Computed values

Crystal	Case	Functional	Remark	Result
otherwise clean GaAs(110)	reaction H* + H* → H2(g) (recombinative desorption) at two bonded surface atoms (Ga-H and N-H), 1.35 nm² cell	r2SCAN+rVV10	-	ZPE contribution to the activation energy -0.15 eV; zero-point vibrational contribution to the energy of reaction to the separated products -0.23 eV
(0001) face of beta-Si3N4 carrying 6.0 NH2 and 6.0 NH groups per square nanometer	etch step (*N)HfF3 + HF(g) + H2O(g) → *NH + HfF4(g) + H2O(g) (HF breaking the last Hf-N back bond, with H2O as the proton's relay; once the site has reacted with 2 HF; Hf in place of the reacting Si atom; the site also has a dative bond to *NH2), 1.50 nm² slab model	r2SCAN+rVV10	-	vibrational zero-point correction to ΔE‡ with respect to the pre-reaction adsorption complex 0.00 eV; vibrational zero-point correction to the saddle-point energy relative to the infinitely separated reactants 0.14 eV; zero-point energy correction to the co-adsorption energy of the two reactant molecules 0.14 eV; zero-point vibrational energy (ZPVE) correction to the reaction energy, with reactants and products at infinite separation 0.05 eV
low-cristobalite SiO2(101) carrying 4.9 single (Q³) SiOH groups per 100 Å²	reaction O-H* + TiCp(NMe2)3 → O-Ti(C5H5)(NMe2)2* + HNMe2 (first ligand exchange), lateral cell size 1.63 nm²	r2SCAN+rVV10	the saddle covers only a later part of the step	zero-point correction to the activation barrier (from the start of the path) 0.00 eV; ΔE_ZPE of the TS, referenced to infinitely separated reactants 0.07 eV
(001)-oriented silicon with an otherwise bare 2×1 surface and rebonded SB step edges	reaction Cl* + H* → HCl(g) (recombinative desorption) at the two atoms of the upper terrace's last dimer (Ge-Cl and Ge-H), lateral cell area of 4.73 nm²	r2SCAN+rVV10	a structure isn't fully relaxed; the saddle may be that of another motion; the steps were kept buckled, though a level form with spins is lower in some methods	ZPE contribution to the activation energy -0.03 eV
clean Si(001)-2×1, strained by +3.0% in its plane	reaction S (adatom) + Si (top layer) → S (top layer) + Si (adatom) (an adatom's exchange into the top layer), 2.51 nm² cell	r2SCAN+rVV10	a bare dimer is flat rather than buckled in some state; a structure isn't fully relaxed; on this stretched face a flat dimer may be lower	zero-point vibrational energy correction to Ea, relative to an intermediate -0.05 eV
bare (110) surface of GaAs	etch step (*As)2(*AsCl)GaCl → the surface without it + GaCl(g) (GaCl leaving; once the site has reacted with 1 Cl2), 1.35 nm² slab model	r2SCAN+rVV10	a structure isn't fully relaxed; it's only for a move to another site; the saddle may be that of another motion	zero-point vibrational energy correction to the barrier -0.05 eV
Cl-covered Ge(001)-2×1	reaction Sn (second layer) + Ge (top layer) → Sn (top layer) + Ge (second layer) (direct exchange between the top two layers; the two bonded atoms swap places directly, with no adatom or vacancy to help), 2.56 nm² cell	r2SCAN+rVV10	a structure isn't fully relaxed	ZPE contribution to the activation energy -0.05 eV
F-covered amorphous HfO2 (6.7 F atoms/nm²)	ligand transfer F* + SiCl(CH3)3 → Cl* + SiF(CH3)3, which hands Cl to a top Hf atom (originally bonded to 5 F and 1 O), A = 1.19 nm² per surface cell	r2SCAN+rVV10	one patch of a glass that a learned potential made; the surface is metastable, as it has a lower form	change in zero-point energy from the adsorbed state to the transition state -0.02 eV; change in zero-point energy from the separated reactants to the transition state -0.01 eV; zero-point vibrational energy correction to the adsorption energy before reaction 0.01 eV; ZPE(separated products) − ZPE(separated reactants) 0.01 eV
unterminated a-Al2O3 slab	etch step *OH + *OH → *O + H2O(g) (H2O forming from OH and a neighbouring OH; once the site has reacted with 2 HCl), one O whose initial neighbour distances are H 0.97, Al 1.85, Al 1.88, Al 2.40 Å, with the 0.97 Å bond the one that breaks, in a 1.11 nm² cell	r2SCAN+rVV10	one patch of a glass that a learned potential made; the initial surface may have a lower form	zero-point vibrational energy correction to the barrier 0.00 eV; ΔE_ZPE to the separated products -0.10 eV
RuAl(110) with a terrace F coverage of 1.0 nm⁻²	etch step *RuF3 + *F → RuF4(g) (the Ru is an adatom, and takes F from the terrace), A = 1.00 nm² per surface cell	r2SCAN+rVV10	r2SCAN+rVV10's magnetism here may be an artefact	zero-point-energy contribution to the activation barrier -0.03 eV
Si(110), with one H on each top Si atom	etch step (*Si)(*SiH)2Si(NH2) + HF(g) → (*Si)(*SiH)SiF(NH2) + *SiH2 (HF breaking the Si-Si chain bond), 1.25 nm² cell	r2SCAN+rVV10	-	vibrational zero-point correction to ΔE‡ with respect to the pre-reaction adsorption complex -0.14 eV; vibrational zero-point correction to the saddle-point energy relative to the infinitely separated reactants -0.04 eV; ΔZPE_ads (before reaction) 0.1 eV; zero-point term in the energy of reaction, referenced to the separated reactants 0.06 eV
F/Ge(100)-(2×1) with F-Ge-Ge-F dimers	etch step (*Ge)2(*GeF)GeF + H2O(g) + H2O(g) → (*Ge)2(*GeF)Ge(OH) + HF(g) + H2O(g) (H2O replacing F, with a second H2O as the proton's relay), 1.28 nm² slab model	r2SCAN+rVV10	-	vibrational zero-point correction to ΔE‡ with respect to the pre-reaction adsorption complex -0.04 eV; vibrational zero-point correction to the saddle-point energy relative to the infinitely separated reactants 0.16 eV; zero-point energy correction to the co-adsorption energy of the two reactant molecules 0.21 eV; zero-point vibrational energy (ZPVE) correction to the reaction energy, with reactants and products at infinite separation -0.03 eV
bare IrO2(110) surface	etch step *OH + *OH → *O + H2O(g) (H2O forming from OH and a neighbouring OH; once the site has reacted with 2 HBr), A = 1.20 nm² per surface cell	r2SCAN+rVV10	the initial surface may have a lower form	zero-point-energy contribution to the activation barrier -0.18 eV
otherwise bare AlAs(110)	reaction AsH2C(CH3)3(g) + CH3* → AsHC(CH3)3* + CH4(g) (exchange with a surface group; the molecule's H atom bonds to the surface group's C atom, and the rest of the molecule stays on the surface) at a surface Al atom, H adsorbed on a neighbouring As atom, 1.36 nm² slab cell	r2SCAN+rVV10	-	ΔE_ZPE of the intrinsic activation barrier (adsorbed state → TS) -0.07 eV; ZPE contribution to the saddle-point energy relative to the separated reactants -0.05 eV; ΔE_ZPE of adsorption, prior to reaction 0.02 eV; ZPE contribution to the overall reaction energy, with reactants and products both at infinite separation 0.04 eV
unpassivated Pt(111) surface	reaction TaCl5 → TaCl4* + Cl* (dissociative adsorption), lateral cell area of 1.07 nm²	r2SCAN+rVV10	its electronic state is in doubt	ΔE_ZPE of the intrinsic activation barrier (adsorbed state → TS) -0.02 eV; ZPE contribution to the saddle-point energy relative to the separated reactants 0.00 eV; ΔE_ZPE of adsorption, prior to reaction 0.02 eV; change in the product's energy relative to the separated reactants on including ZPE 0.00 eV
ZnF2(110) with one added ZnF2 unit	ligand transfer F* + HCl → Cl* + HF, which hands Cl to the added Zn atom (originally bonded to 5 F), 1.65 nm² cell	r2SCAN+rVV10	-	change in zero-point energy from the adsorbed state to the transition state -0.04 eV; change in zero-point energy from the separated reactants to the transition state 0.01 eV; zero-point vibrational energy correction to the adsorption energy before reaction 0.05 eV
MgCl2(10-14)	ligand transfer Cl* + Htfac → tfac* + HCl (tfac = trifluoroacetylacetonate), which hands tfac to a top Mg atom (originally bonded to 5 Cl), A = 1.56 nm² per surface cell	r2SCAN+rVV10	the saddle may be that of another motion	change in zero-point energy from the adsorbed state to the transition state -0.13 eV; change in zero-point energy from the separated reactants to the transition state -0.11 eV
bare Ta(110)	reaction NMe2* → MeN=CH2* + H* (ligand's decomposition on a metal; following HNMe2 → NMe2* + H), 1.23 nm² cell	r2SCAN+rVV10	the saddle may be that of another motion; the starting surface has a lower form	ZPE correction to the activation barrier, measured from the start of the path -0.01 eV
bare wurtzite ZnO(10-10)	reaction AlCl3 → AlCl2* + Cl* (dissociative adsorption), lateral cell size 1.34 nm²	r2SCAN+rVV10	-	ΔZPE‡ relative to the adsorbed pre-reaction complex -0.01 eV; ΔE_ZPE of the TS, referenced to infinitely separated reactants 0.02 eV; ΔE_ZPE for reactant adsorption before reaction 0.03 eV; ZPE correction to ΔEr, separated reactants → product 0.03 eV
In-adatom-stabilized clean InN(000-1)-(2×2) surface	reaction C3H8(g) → CH(CH3)2* + H* (dissociative adsorption; CH(CH3)2 goes to the In adatom and H to the N rest atom) at an adatom and the nearest rest atom (bare In and bare N), lateral cell area of 1.30 nm²	r2SCAN+rVV10	-	ΔE_ZPE of the intrinsic activation barrier (adsorbed state → TS) -0.18 eV; ZPE contribution to the saddle-point energy relative to the separated reactants -0.17 eV; ΔE_ZPE of adsorption, prior to reaction 0.01 eV; change in the product's energy relative to the separated reactants on including ZPE 0.03 eV